CdTe in F-43m, P on Te's site at the intrinsic stacking fault on (111), charge -1 by PBEsol on r²SCAN geometries (remark: not checked against measurements) => dopant segregation energy at the site closest to the fault plane, taken from the side of the polar fault with the lower dopant energy, negative values meaning segregation is favored 0.030 eV, dopant segregation energy at the most favorable site near the fault, taken from the side of the polar fault with the lower dopant energy, negative values meaning segregation is favored 0.011 eV
baddeleyite-type hafnium dioxide, Mg replacing Hf, charge -1, spin 1/2, about C1 symmetry, nucleus: O with 2 Hf at 2.16 to 2.23 Å and 1 Mg at 2.17 Å, with the most spin by HSE06 (remark: this charge is never the stable one) => ¹⁷O A-tensor eigenvalue of smallest magnitude 82.3 MHz, oxygen-17 hyperfine interaction tensor eigenvalue with the middle absolute value 83.0 MHz, principal component of A(¹⁷O) with the largest absolute value -298 MHz, core correction A1c to the ¹⁷O Fermi-contact hyperfine coupling 108 MHz
an adlayer of CHC on Si-terminated IrSi(011) (axes b < a < c), 1.57 nm² cell by rev-vdW-DF2 (remark: the surface itself rearranges; a forced packing, past saturation) => work function for an areal density of 12.7 adsorbates per nm² 3.29 eV, adsorbate Bader charge, averaged over the adlayer, at 12.7 adsorbates/nm² -0.83 e
aqueous cleavage of the Si-O bond of Si(OH)-O at a corner of the cage Si4O6, whose other corners bear H (a cluster model of SiO2) by HF2⁻, 3 further explicit waters, etchant at 1 mol/L, associative path by ωB97M-V/C-PCM//B3LYP-D4 (remark: this method missed its lab check) => ΔGRC relative to isolated reactants (T = 25 °C) 14.8 kJ mol⁻¹, G(TS1) − G(separated reactants) for Si–F formation at 25 °C 34.0 kJ mol⁻¹, Gibbs energy of the addition intermediate at 25 °C measured from the isolated reactants 12.9 kJ mol⁻¹, Gibbs free energy of TS2 (Si–O bond cleavage) relative to the separated reactants at 25 °C 24.4 kJ mol⁻¹, Gibbs free energy change from the separated reactants to the product complex at 25 °C -55.6 kJ mol⁻¹
3C-carborundum in F-43m, cubic, B replacing C, charge -1, no free-carrier scattering by PBEsol (partly with r²SCAN force constants) + T-matrix and Boltzmann transport (remark: the same calculation in r2SCAN missed its lab check on dopants that give free carriers; the defect's scattering is probably a little low; the change in the bonds probably reaches beyond the atoms calculated) => κL at room temperature with 1 × 10¹⁷ defects/cm³ 483 W/(m·K), 300 K lattice thermal conductivity at a defect density of 1E18 cm-3 482 W/(m·K), κL at room temperature with 1 × 10¹⁹ defects/cm³ 476 W/(m·K), lattice thermal conductivity (LTC) with 1 × 10^20 defects/cm^3 at room temperature 426 W/(m·K), lattice part of the thermal conductivity at room temperature with 1 × 10²¹ defects per cm³ 276 W/(m·K)
Ru(CO)2/Ru(10-15) adsorption system by rev-vdW-DF2 => nearest-neighbor distance from adsorbate Ru to surface Ru 2.51 angstrom, smallest bond length between C of the adsorbate and Ru of the surface 1.97 angstrom, r_max(Ru–C), adsorbate-internal bonds 2.11 angstrom, C–O bond length in the adsorbate 1.19 angstrom
amorphous In-Ga-Zn-O (In:Ga:Zn = 3:1:2), O atom (bonded to 2 In and 1 Ga; to 2 In, 1 Ga and 1 Zn without the defect; 3.66 Å from the defect) at an O vacancy (charge +2; the missing O was bonded to 1 In, 1 Ga and 2 Zn; nearest metals Zn at 2.6 Å, Zn at 2.9 Å, Ga at 3.1 Å, In at 3.1 Å and In at 3.4 Å) by r2SCAN (remark: not checked against measurements; a learned potential made the glass; includes a lasting rearrangement of the glass; without the cell's charged background, about 0.2 eV higher per unit of positive charge; with the core hole its sign may differ) => O 1s BE shift (initial state only) vs. mean O BE of the defect-free film -0.01 eV, ΔEB(O 1s, initial state) with respect to the same site in the defect-free cell -0.02 eV
a-SiO2 (4.1 Si-CH3/nm²), C atom (in C2H4O2; bonded to 3 H and C) of reacted acetic acid (turned into C3H7O2 (with CH3 from the slab, on Si)), coverage 0.69 per nm² by r²SCAN ΔSCF on r²SCAN+rVV10 geometries (remark: not checked against measurements; one small patch, and a learned potential made the glass; other products may be lower) => ΔEB(C 1s) relative to C coordinated by 3 H and one C in AcOH gas -1.99 eV, ΔBE_initial-state(C 1s) vs. C bonded to 3 H and C in AcOH(g) -1.04 eV, relaxation contribution to the C 1s chemical shift, referenced to carbon bonded to 3 H and one C in the free AcOH molecule -0.95 eV